- monoclinic YAl₃N₄ (Cm, monoclinic), Pb_Y defect, alloy with an ordered atomic arrangement: HSE06 (remark: this charge state isn't settled) shortest Pb–N separation, defect charge +1 2.08 angstrom, lead displacement from the lattice site in the +1 charge state 0.05 angstrom, shortest Pb–N separation, defect charge -1 2.21 angstrom, lead displacement from the lattice site in the -1 charge state 0.17 angstrom
- cubic BN (F4̄3m, cubic), Pb_B defect: r2SCAN shortest Pb–N separation, defect charge +1 1.93 angstrom, lead displacement from the lattice site in the +1 charge state 0.01 angstrom
- ScAl7N8 (Cm), Pb on Al's site, an ordered alloy, on the 2a site with 4 N neighbours at a mean 1.91 Å: HSE06 shortest Pb–N separation, defect charge +1 2.09 angstrom, lead displacement from the lattice site in the +1 charge state 0.02 angstrom, shortest Pb–N separation, defect charge 0 2.19 angstrom, lead displacement from the lattice site in the 0 charge state 0.07 angstrom, shortest Pb–N separation, defect charge -1 2.26 angstrom, lead displacement from the lattice site in the -1 charge state 0.07 angstrom